Relaxed structures from a DFT study of AlAs (F-43m); in biaxial tension in (100)

They can include metastable forms, forms that only their symmetry keeps from distorting, and reference structures, such as a clean host or a free molecule. Many lattices were held, and may come from another functional.

The crystal (AlAs), relaxed in r2SCAN with its biaxial tensile strain held at 0.8% and its other strains free:
{"group": "I-4m2", "cell": {"a": 4.045, "c": 5.632}, "sites": [["Al", "2a", 0, 0, 0], ["As", "2d", 0, 0.5, 0.75]]}

The crystal (AlAs), relaxed in r2SCAN with its biaxial tensile strain held at 2% and its other strains free:
{"group": "I-4m2", "cell": {"a": 4.093, "c": 5.565}, "sites": [["Al", "2a", 0, 0, 0], ["As", "2d", 0, 0.5, 0.75]]}

The crystal (AlAs), relaxed in r2SCAN with its biaxial tensile strain held at 4% and its other strains free:
{"group": "I-4m2", "cell": {"a": 4.173, "c": 5.45}, "sites": [["Al", "2a", 0, 0, 0], ["As", "2d", 0, 0.5, 0.75]]}

The crystal (AlAs), relaxed in r2SCAN with its biaxial tensile strain held at 6% and its other strains free:
{"group": "I-4m2", "cell": {"a": 4.254, "c": 5.329}, "sites": [["Al", "2a", 0, 0, 0], ["As", "2d", 0, 0.5, 0.75]]}

The crystal (AlAs), relaxed in r2SCAN with its biaxial tensile strain held at 8% and its other strains free:
{"group": "I-4m2", "cell": {"a": 4.334, "c": 5.201}, "sites": [["Al", "2a", 0, 0, 0], ["As", "2d", 0, 0.5, 0.75]]}

The crystal (AlAs), relaxed in r2SCAN with its biaxial tensile strain held at 10% and its other strains free:
{"group": "I-4m2", "cell": {"a": 4.414, "c": 5.07}, "sites": [["Al", "2a", 0, 0, 0], ["As", "2d", 0, 0.5, 0.75]]}

The crystal (AlAs), relaxed in r2SCAN with its biaxial tensile strain held at 12% and its other strains free:
{"group": "I-4m2", "cell": {"a": 4.495, "c": 4.935}, "sites": [["Al", "2a", 0, 0, 0], ["As", "2d", 0, 0.5, 0.75]]}

The crystal (AlAs), relaxed in r2SCAN with its biaxial tensile strain held at 14% and its other strains free:
{"group": "I-4m2", "cell": {"a": 4.575, "c": 4.803}, "sites": [["Al", "2a", 0, 0, 0], ["As", "2d", 0, 0.5, 0.75]]}

The crystal (AlAs), relaxed in r2SCAN with its biaxial tensile strain held at 16% and its other strains free:
{"group": "I-4m2", "cell": {"a": 4.655, "c": 4.679}, "sites": [["Al", "2a", 0, 0, 0], ["As", "2d", 0, 0.5, 0.75]]}

The crystal (AlAs), relaxed in r2SCAN with its biaxial tensile strain held at 18% and its other strains free:
{"group": "I-4m2", "cell": {"a": 4.735, "c": 4.54}, "sites": [["Al", "2a", 0, 0, 0], ["As", "2d", 0, 0.5, 0.75]]}

The crystal (AlAs), relaxed in r2SCAN with its biaxial tensile strain held at 20% and its other strains free:
{"group": "I-4m2", "cell": {"a": 4.816, "c": 4.362}, "sites": [["Al", "2a", 0, 0, 0], ["As", "2d", 0, 0.5, 0.75]]}

The crystal (AlAs), relaxed in r2SCAN with its biaxial tensile strain held at 24% and its other strains free:
{"group": "I-4m2", "cell": {"a": 4.976, "c": 3.889}, "sites": [["Al", "2a", 0, 0, 0], ["As", "2c", 0, 0.5, 0.25]]}

The crystal (AlAs), relaxed in r2SCAN with its biaxial tensile strain held at 22% and its other strains free:
{"group": "I-4m2", "cell": {"a": 4.896, "c": 4.178}, "sites": [["Al", "2a", 0, 0, 0], ["As", "2d", 0, 0.5, 0.75]]}

The crystal (AlAs), relaxed in PBEsol with its biaxial tensile strain held at 0.8% and its other strains free:
{"group": "I-4m2", "cell": {"a": 4.045, "c": 5.628}, "sites": [["Al", "2a", 0, 0, 0], ["As", "2d", 0, 0.5, 0.75]]}

The crystal (AlAs), relaxed in PBEsol with its biaxial tensile strain held at 2% and its other strains free:
{"group": "I-4m2", "cell": {"a": 4.093, "c": 5.558}, "sites": [["Al", "2a", 0, 0, 0], ["As", "2d", 0, 0.5, 0.75]]}

The crystal (AlAs), relaxed in PBEsol with its biaxial tensile strain held at 4% and its other strains free:
{"group": "I-4m2", "cell": {"a": 4.173, "c": 5.433}, "sites": [["Al", "2a", 0, 0, 0], ["As", "2d", 0, 0.5, 0.75]]}

The crystal (AlAs), relaxed in PBEsol with its biaxial tensile strain held at 6% and its other strains free:
{"group": "I-4m2", "cell": {"a": 4.254, "c": 5.299}, "sites": [["Al", "2a", 0, 0, 0], ["As", "2d", 0, 0.5, 0.75]]}

The crystal (AlAs), relaxed in PBEsol with its biaxial tensile strain held at 8% and its other strains free:
{"group": "I-4m2", "cell": {"a": 4.334, "c": 5.161}, "sites": [["Al", "2a", 0, 0, 0], ["As", "2d", 0, 0.5, 0.75]]}

The crystal (AlAs), relaxed in PBEsol with its biaxial tensile strain held at 10% and its other strains free:
{"group": "I-4m2", "cell": {"a": 4.414, "c": 5.011}, "sites": [["Al", "2a", 0, 0, 0], ["As", "2d", 0, 0.5, 0.75]]}

The crystal (AlAs), relaxed in PBEsol with its biaxial tensile strain held at 12% and its other strains free:
{"group": "I-4m2", "cell": {"a": 4.495, "c": 4.85}, "sites": [["Al", "2a", 0, 0, 0], ["As", "2d", 0, 0.5, 0.75]]}

The crystal (AlAs), relaxed in PBEsol with its biaxial tensile strain held at 14% and its other strains free:
{"group": "I-4m2", "cell": {"a": 4.575, "c": 4.673}, "sites": [["Al", "2a", 0, 0, 0], ["As", "2d", 0, 0.5, 0.75]]}

The crystal (AlAs), relaxed in PBEsol with its biaxial tensile strain held at 16% and its other strains free:
{"group": "I-4m2", "cell": {"a": 4.655, "c": 4.434}, "sites": [["Al", "2a", 0, 0, 0], ["As", "2d", 0, 0.5, 0.75]]}

The crystal (AlAs), relaxed in PBEsol with its biaxial tensile strain held at 20% and its other strains free:
{"group": "I-4m2", "cell": {"a": 4.816, "c": 3.118}, "sites": [["Al", "2a", 0, 0, 0], ["As", "2c", 0, 0.5, 0.25]]}

The crystal (AlAs), relaxed in PBEsol with its biaxial tensile strain held at 19% and its other strains free:
{"group": "I-4m2", "cell": {"a": 4.775, "c": 3.991}, "sites": [["Al", "2a", 0, 0, 0], ["As", "2d", 0, 0.5, 0.75]]}

The crystal (AlAs), relaxed in PBEsol with its biaxial tensile strain held at 18% and its other strains free:
{"group": "I-4m2", "cell": {"a": 4.735, "c": 4.15}, "sites": [["Al", "2a", 0, 0, 0], ["As", "2d", 0, 0.5, 0.75]]}

The crystal (AlAs), relaxed in RPBE with its biaxial tensile strain held at 0.8% and its other strains free:
{"group": "I-4m2", "cell": {"a": 4.112, "c": 5.727}, "sites": [["Al", "2a", 0, 0, 0], ["As", "2d", 0, 0.5, 0.75]]}

The crystal (AlAs), relaxed in RPBE with its biaxial tensile strain held at 2% and its other strains free:
{"group": "I-4m2", "cell": {"a": 4.161, "c": 5.664}, "sites": [["Al", "2a", 0, 0, 0], ["As", "2d", 0, 0.5, 0.75]]}

The crystal (AlAs), relaxed in RPBE with its biaxial tensile strain held at 4% and its other strains free:
{"group": "I-4m2", "cell": {"a": 4.242, "c": 5.556}, "sites": [["Al", "2a", 0, 0, 0], ["As", "2d", 0, 0.5, 0.75]]}

The crystal (AlAs), relaxed in RPBE with its biaxial tensile strain held at 6% and its other strains free:
{"group": "I-4m2", "cell": {"a": 4.324, "c": 5.443}, "sites": [["Al", "2a", 0, 0, 0], ["As", "2d", 0, 0.5, 0.75]]}

The crystal (AlAs), relaxed in RPBE with its biaxial tensile strain held at 8% and its other strains free:
{"group": "I-4m2", "cell": {"a": 4.405, "c": 5.323}, "sites": [["Al", "2a", 0, 0, 0], ["As", "2d", 0, 0.5, 0.75]]}

The crystal (AlAs), relaxed in RPBE with its biaxial tensile strain held at 10% and its other strains free:
{"group": "I-4m2", "cell": {"a": 4.487, "c": 5.2}, "sites": [["Al", "2a", 0, 0, 0], ["As", "2d", 0, 0.5, 0.75]]}

The crystal (AlAs), relaxed in RPBE with its biaxial tensile strain held at 12% and its other strains free:
{"group": "I-4m2", "cell": {"a": 4.569, "c": 5.073}, "sites": [["Al", "2a", 0, 0, 0], ["As", "2d", 0, 0.5, 0.75]]}

The crystal (AlAs), relaxed in RPBE with its biaxial tensile strain held at 14% and its other strains free:
{"group": "I-4m2", "cell": {"a": 4.65, "c": 4.942}, "sites": [["Al", "2a", 0, 0, 0], ["As", "2d", 0, 0.5, 0.75]]}

The crystal (AlAs), relaxed in RPBE with its biaxial tensile strain held at 16% and its other strains free:
{"group": "I-4m2", "cell": {"a": 4.732, "c": 4.813}, "sites": [["Al", "2a", 0, 0, 0], ["As", "2d", 0, 0.5, 0.75]]}

The crystal (AlAs), relaxed in RPBE with its biaxial tensile strain held at 18% and its other strains free:
{"group": "I-4m2", "cell": {"a": 4.813, "c": 4.64}, "sites": [["Al", "2a", 0, 0, 0], ["As", "2d", 0, 0.5, 0.75]]}

The crystal (AlAs), relaxed in RPBE with its biaxial tensile strain held at 22% and its other strains free:
{"group": "I-4m2", "cell": {"a": 4.976, "c": 4.06}, "sites": [["Al", "2a", 0, 0, 0], ["As", "2c", 0, 0.5, 0.25]]}

The crystal (AlAs), relaxed in RPBE with its biaxial tensile strain held at 20% and its other strains free:
{"group": "I-4m2", "cell": {"a": 4.895, "c": 4.417}, "sites": [["Al", "2a", 0, 0, 0], ["As", "2d", 0, 0.5, 0.75]]}
